{"formula": "regular Al–O bond near the Al₂SiO₅/GaN(0001) interface", "case": "1.4 Å into the amorphous Al2SiO5 from interface 1, the Ga face, (0001), of GaN against Al2SiO5, total charge 0, reaction: among the atoms of Al-O + HF, a step that breaks O-H, O-Al, O-Al, Al-F, Al-O and Al-F and forms O-H, Al-O, Al-F and Al-O", "xc": "r2SCAN", "remark": "one path at one site in one model; an end point may not be fully relaxed; the path dips below its end; not checked against measurements", "energy of the final state with respect to the neutral site plus free HF [eV]": 0.61}
{"formula": "missing O atom near the interface of a GeO₂ film on Ge(001)", "case": "1.9 Å into the amorphous GeO2 from interface 1, total charge 0, reaction: Ge-Ge + HF → Ge-F + H-Ge", "xc": "RPBE", "remark": "one path at one site in one model; an end point may not be fully relaxed; the products have a lower arrangement; not checked against measurements", "energy of the final state with respect to the neutral site plus free HF [eV]": 0.87}
{"formula": "V_O defect in the vicinity of the interface between HfO₂/SiO₂ and Si₀.₅Ge₀.₅(001) coherently strained to Si", "case": "0.3 Å into the Si0.5Ge0.5 from interface 1, the upper (001) face of Si0.5Ge0.5 against SiO2, total charge 0, reaction: Si-Si + HF → Si-F + H-Si", "xc": "r2SCAN", "remark": "one path at one site in one model; an end point may not be fully relaxed; not checked against measurements", "energy of the final state with respect to the neutral site plus free HF [eV]": -0.48}